First-principles data

At the r2SCAN+rVV10 with HSE06 band edges level, Lu2O3 (110) covered by LaOF (100) shows a hole barrier from LaOF into Lu2O3 of -0.0279 eV and an electron barrier from Lu2O3 into LaOF of 0.650 eV.

According to r2SCAN+rVV10, Fm-3m LiF(100) on P63mc ZnS(10-10) [4H polytype] has a work of interfacial separation of 0.333 J m-2, a shortest interatomic distance across the interface of 2.08 Å and an interfacial dipole energy of -1.29 eV.

According to r2SCAN+rVV10, Sc3Ti2Ta2AlB8C2 (P-6m2) has a magnetization M of 0.00 μ_B/atom.

According to r2SCAN+rVV10 with HSE06 band edges, PtTeSe on WTe2 has an electron barrier from WTe2 into PtTeSe of -0.688 eV.

According to r2SCAN+rVV10, a film of BaTe (100) on rhombohedral GeTe (11-20) has a work of interfacial separation of 0.404 J m-2, a shortest interatomic distance across the interface of 2.85 Å and an interfacial dipole energy of -0.901 eV.

At the r2SCAN+rVV10 level, a film of Ca (110) on V3S (110) shows a work of interfacial separation of 1.70 J m-2, a shortest interatomic distance across the interface of 2.71 Å and a Φ(Ca) − Φ(V3S) of -0.712 eV.

At the r2SCAN+rVV10 with HSE06 band edges level, KDyS2 (10-14) covered by NaCl (100) (remark: 4f levels left out) shows a hole barrier from NaCl into KDyS2 of -2.61 eV and an electron barrier from KDyS2 into NaCl of 0.915 eV.

According to r2SCAN+rVV10, a film of Ag (111) on ZrGeO4 (001) has a shortest interatomic distance across the interface of 2.44 Å and an interfacial dipole energy of 0.374 eV.

At the r2SCAN+rVV10 level, a film of orthorhombic CaSnO3 (100) on GdScO3 (100) shows a work of interfacial separation of 3.38 J m-2, a shortest interatomic distance across the interface of 2.07 Å and an interfacial dipole energy of 0.497 eV.

According to r2SCAN+rVV10 with HSE06 band edges, P-1 HfZrO4(001) [baddeleyite (001)] on 4H SiC(11-20) has a hole barrier from HfZrO4 into SiC of -2.60 eV and an electron barrier from SiC into HfZrO4 of -0.378 eV.

According to r2SCAN+rVV10, P63/mmc Mg(0001) on P63/mmc AuSn(10-10) has a work of interfacial separation of 1.52 J m-2, a shortest interatomic distance across the interface of 2.60 Å and a Φ(Mg) − Φ(AuSn) of -0.488 eV.

At the r2SCAN+rVV10 level, a film of Rb2PtCl6 (111) on Cs2PtCl6 (111) shows a work of interfacial separation of 0.353 J m-2, a shortest interatomic distance across the interface of 3.52 Å and an interfacial dipole energy of 0.191 eV.

At the r2SCAN meta-GGA level, the (110) surface of Hf2SiB (I4_1md) shows a work function of 4.20 eV.

According to r2SCAN meta-GGA, the (211) surface of Y2ScAlO6 (P42) (remark: perhaps lowered by a distortion) has a surface energy per unit area of 1.61 J m-2.

According to r2SCAN meta-GGA, LaYScAlO6 (P4_2) has an ion-clamped dielectric constant (r²SCAN) of 4.33.

According to r2SCAN+rVV10, a film of Pt (111) on CdO (100) has a shortest interatomic distance across the interface of 2.23 Å and an interfacial dipole energy of 1.65 eV.

According to r2SCAN meta-GGA, Ti3SiC2 on InAs (001) has an interfacial energy σ of -0.768 J m-2.

According to r2SCAN+rVV10 with HSE06 band edges, Ar (111) covered by MgO2H2 (0001) has a hole barrier from MgO2H2 into Ar of 5.34 eV and an electron barrier from Ar into MgO2H2 of 1.47 eV.

At the r2SCAN meta-GGA level, Hf6NiAlSb (P-62c) shows an incompressibility of 131 GPa.

At the r2SCAN+rVV10 with HSE06 band edges level, GaP (110) covered by CuCl (110) shows a hole barrier from CuCl into GaP of -0.216 eV and an electron barrier from GaP into CuCl of -0.0646 eV.

According to r2SCAN with HSE06 band edges, NiGe on BeTe (001) (remark: this method failed a lab check: a barrier's change between two contacts on one III–V crystal; this method failed a lab check: a barrier's change between two nitrides or other such compounds on Si or Ge) has a Schottky barrier Φ_n of 1.66 eV and a Schottky barrier Φ_p of 0.745 eV.

At the r2SCAN+rVV10 level, Fm-3m LiF(100) on Fm-3m BaO(100) shows a work of interfacial separation of 0.647 J m-2, a shortest interatomic distance across the interface of 2.02 Å and an interfacial dipole energy of 0.995 eV.

According to r2SCAN+rVV10, a film of KMgF3 (100) on Al4C3 (0001) has a work of interfacial separation of 0.806 J m-2, a shortest interatomic distance across the interface of 2.01 Å and an interfacial dipole energy of -0.899 eV.

According to r2SCAN meta-GGA, the (110) surface of zinc beryllium oxide ZnBe3O4 (I-42m) has a surface energy per unit area of 1.36 J m-2.

At the r2SCAN+rVV10 with HSE06 band edges level, ThO2 (111) covered by K2PtS2 (011) shows a hole barrier from K2PtS2 into ThO2 of 2.37 eV and an electron barrier from ThO2 into K2PtS2 of -1.26 eV.

At the r2SCAN+rVV10 level, Fm-3m Pt(110) on I41/a CaWO4(112), fit 3 shows a shortest interatomic distance across the interface of 2.03 Å and an interfacial dipole energy of 0.720 eV.

According to r2SCAN+rVV10, a film of MgB2 (0001) on WB2 (0001) has a work of interfacial separation of 8.44 J m-2, a shortest interatomic distance across the interface of 2.38 Å and a Φ(MgB2) − Φ(WB2) of 1.13 eV.

At the r2SCAN+rVV10 level, a film of Au (100) on HfSiO4 (110) (remark: this method failed a lab check: work of separation) shows a work of interfacial separation of 0.486 J m-2.

At the r2SCAN+rVV10 with HSE06 band edges level, Fd-3m TiW(110) [bcc (110)] on F-43m GaN(110) (remark: this method failed a lab check: a barrier's change between two metals on one substrate) shows a Schottky barrier Φ_n of 0.355 eV and a Schottky barrier Φ_p of 2.65 eV.

According to r2SCAN+rVV10, a film of GaP (110) on Ge2ON2 (110) has a work of interfacial separation of 1.04 J m-2, a shortest interatomic distance across the interface of 1.74 Å and an interfacial dipole energy of -0.0131 eV.

According to HSE06 + SOC, the InAs/In0.125Al0.875Sb heterojunction grown on In0.125Al0.875Sb(001) has an electron barrier from InAs into In0.125Al0.875Sb of 1.52 eV, a hole barrier from InAs into In0.125Al0.875Sb of -0.129 eV, a computed bandgap of InAs of 0.100 eV and a computed bandgap of In0.125Al0.875Sb of 1.49 eV.

At the r2SCAN+rVV10 level, a film of Ti (0001) on GeSb2Te4 (0001) (remark: this method failed a lab check: work of separation) shows a work of interfacial separation of 2.29 J m-2.